First-principles data

CH3NH on the Al-terminated (100) surface of NiAl / r2SCAN+rVV10//rev-vdW-DF2 (remark: the same calculation in rev-vdW-DF2 missed its lab check) / E_f [CH4(g)/NH3(g)/H2(g) reference]: -0.78 eV
AlCl2(H2O)-OAl(OH)2(H2O) in an aqueous medium, bond at the dash intact, prior to any attack / ωB97M-V/SMD//B3LYP-D4 / Wiberg bond index (WBI) for the Al-O bond to the departing group: 0.43 / net atomic charge of the aluminum centre from intrinsic atomic orbitals: 1.28 e / partial charge on the leaving oxygen from intrinsic atomic orbital analysis: -0.89 e / HOMO energy level (E_HOMO): -10.762 eV / energy of the lowest unoccupied molecular orbital (which may be diffuse): 0.358 eV